DFT results

| Formula | Space group | Case | Theory | Remark | Total magnetic moment per atom [μ_B/atom] |
|---|---|---|---|---|---|
| Al2Fe3Ge | R-3m | - | GGA-PBEsol | not the ground state | 0.75 |
| ZnCuAl4O8 | F-43m | at 8 GPa | MS1 | - | 0.07 |
| NiCu<sub>3</sub>O<sub>6</sub> (nickel copper oxide) | Cmmm, orthorhombic | - | r²SCAN | - | 0.41 |
| BaSrPbRuO6 | F-43m | - | r2SCAN+rVV10 | not the ground state | 0.32 |
| intermetallic CrNi<sub>3</sub> | Pmmm, orthorhombic | +1.5% biaxial strain in (001), no Poisson relaxation | GGA-PBEsol | doubtful | 0.00 |
| C<sub>4</sub>H<sub>12</sub>Cl<sub>2</sub>CoN<sub>20</sub> | P4nc, tetragonal | at 8 GPa | vdW-DF | - | 0.03 |
| ZrCrSi<sub>4</sub>C<sub>6</sub> | Pmm2, orthorhombic | - | HSE | - | 0.16 |
| C15 UIr<sub>2</sub> | - | - | GGA-PBEsol | - | 0.35 |